Calculated properties

1. amorphous InZnO_x (In/Zn = 1/5), nearest metal to an H on metal at an O vacancy holding one H (charge -1; with two electrons trapped on metals): r²SCAN ΔSCF (remark: not checked against measurements; a learned potential made the glass; without the cell's charged background, about 0.2 eV higher per unit of positive charge; most sites may ionize in a larger cell; most sites are probably less stable than at charge +1) average Zn 2p chemical shift at 4 zinc sites from the mean zinc binding energy in the defect-free film 0.36 eV, Zn 2p BE shift vs. the defect-free film's Zn mean (lowest of 4 Zn sites) -0.11 eV, Zn 2p core-level binding energy shift relative to the Zn average in the defect-free film (maximum over 4 sites where the atom is Zn) 0.65 eV
2. surface-bound CHCCHCCF2 on aluminum-terminated θ-CuAl2(001): optB88-vdW//rev-vdW-DF2 (remark: the same calculation in rev-vdW-DF2 missed its lab check) ΔE_ads (negative for stable adsorption) -3.97 eV, formation energy E_f with respect to gaseous CH4, HF and H2 7.07 eV
3. freestanding HfO2 membrane with (010) faces and 6 cation layers, derived from the monoclinic P21/c polymorph, 26 Å² surface cell, 3 H2O added to each of the top and bottom faces: r²SCAN on r²SCAN+rVV10 geometries (remark: not checked against measurements; some molecules are loosely bound and turn easily; sensitive to the arrangement of H) unsigned vacuum potential jump ΔV_vac between opposite faces 0.02 eV
4. gas-phase dissociation Ta(NtBu)(NMe2)⁻ → Ta(NMe2) + NtBu⁻: ωB97M-V//ωB97X-D3(BJ) (remark: not checked against measurements) dissociation energy at 0 K 6.16 eV